Computed values

r²SCAN+rVV10 gives GaSnO(BO3) (space group Pnma, No. 62) a volume per atom of 12.2 A^3/atom.

PBEsol predicts that BaMgTa2O6 (space group Fm-3m, No. 225) (wavelength: 633, thickness: 200) has a lowest principal plasma energy of 5.07 eV, an intermediate-to-maximum principal plasma frequency ratio of 1, a transparency bandwidth above the lowest plasmon energy of 2.18 eV, a 633 nm reflectivity of 85 %, a localized surface plasmon resonance quality factor −ε_1/ε_2 at 633 nm of 5.32 and a lightness index L* of 78.

r²SCAN+rVV10, from the optical spectrum gives TlIBr (space group I4/mmm, No. 139) a free-carrier plasma energy of 4.54 eV.

r2SCAN predicts that CaScRuH6 (space group F-43m, No. 216) has a theoretical E_g of 0.00 eV.

DD-r²SCANH with spin-orbit coupling gives Rb2LuInF6 (space group I4/m, No. 87) a theoretical E_g of 6.64 eV.

r²SCAN+rVV10 gives Ra2Pt2Ag (space group Immm) a magnetic moment per atom of 0.00 μ_B/atom.

r2SCAN predicts that W3Be2B2 (space group Imm2, No. 44) has a volume per atom of 10.1 A^3/atom.

r2SCAN predicts that YZnGaO4 (space group R3m, No. 160) has a volume per atom of 12.3 A^3/atom.

HSE06 predicts that HgCd2Br6 (space group C2/m) has a theoretical E_g of 3.15 eV.

r2SCAN gives BaMg2As2 (space group I4/mmm, No. 139) a density ρ of 4.31 g/cm³, a formation energy with respect to competing phases of 35 meV per atom and a cohesive energy per atom of 3.36 eV atom⁻¹.

r2SCAN gives RbRhO2 (space group R-3m, No. 166) a volume per atom of 13.5 A^3/atom.

r2SCAN gives BeAl2Te4 (space group I-4, No. 82) an ε_∞ of 7.22.